First-principles data

compound; system; functional; remark; Zn 1s binding energy shift without final-state effects, relative to the Zn average in the defect-free film [eV]; initial-state Zn 1s core-level shift (CLS) from the same atom's binding energy in the pristine structure [eV]
amorphous InGaZnO4 of low density (5.24 g/cm³); "Zn atom (bonded to 4 O; 2.52 Å from the defect) at interstitial H (charge -1; as a hydroxyl; nearest metals Ga at 2.5 Å, Zn at 2.5 Å, In at 2.7 Å, Zn at 3.0 Å and In at 3.1 Å)"; r2SCAN; "not checked against measurements; a learned potential made the glass; it may ionize in a larger cell; metals trap two of the electrons, and in HSE06 such forms are almost never as stable as charge +1; includes a lasting rearrangement of the glass; without the cell's charged background, about 0.2 eV higher per unit of positive charge; with the core hole its sign may differ"; -0.19; -0.24